Within r²SCAN, Be₂Ge₂Th in P4/nmm, no. 129 is found to have a formation energy of -0.30 eV per atom.

Co8Te in I4/mmm was studied in r²SCAN, where its magnetic moment equals 1.55 μB per atom.

Within BEEF-vdW, CaCd₂P₂ in P3̄m1, no. 164 is found to have a formation energy of -0.59 eV per atom.

KO₅V₃ in P1̄, no. 2 was studied in r2SCAN+U, where its largest atomic moment equals 1.52 μB, its magnetisation equals 0.00 T and its lead of parallel spins over the best other order equals -25.8 meV per magnetic atom.